Calculated properties

When LaC2IO6 [C2/c] is calculated with r2SCAN shifted to the HSE06 gap, the index of refraction along b at a wavelength of 589 nm is 1.75, the index of refraction at 17° to the a-axis for a wavelength of 589 nm is 1.77 and the principal index of refraction at λ = 589 nm with vibration direction 51° from c is 2.11.
When Ba2MnScS5 [Cmc2_1] is calculated with r2SCAN+rVV10 shifted to the HSE06 gap, the refractive index for 589 nm light polarised parallel to the a-axis is 1.81, the index of refraction along b at a wavelength of 589 nm is 2.34 and the refractive index for 589 nm light polarised parallel to the c-axis is 2.47.
When Mn2Al5 [C2/m] is calculated with DFT-r2SCAN, the slope of ln(magnetic moment) vs. ln(volume) is 1.42 and the hydrostatic bulk modulus is 89.4 GPa.
When FrRuF6 [R-3m] is calculated with DFT-r2SCAN, the cell volume per atom is 19.4 A^3/atom.
When Ca2Y5Fe2 [Cmce] is calculated with DFT-r2SCAN, the cell volume per atom is 30.8 A^3/atom.
We ran DFT-HSE06 on BaSbI [Cmcm] and found that its calculated SOC-corrected band gap is 0.00 eV.
We ran DFT-r2SCAN on Na6Cl5F [C2/m] and found that its calculated minimum vertical gap between the valence and conduction bands is 5.69 eV.
When Nb4SnC2Sb [P-6m2] is calculated with DFT-r2SCAN, the elastic stiffness C11 is 260 GPa, the elastic stiffness C12 is 108 GPa, the elastic stiffness C13 is 135 GPa, the elastic stiffness C33 is 275 GPa and the elastic stiffness C44 is 104 GPa.